DFT results

Y4Ni2AlGa (space group P4/mmm) was studied in SevenNet-l3i5 (machine-learned potential), where its ΔH_mix relative to Y2NiGa (P4/mmm) and Y2NiAl (P4/mmm) equals 1.427 meV/atom.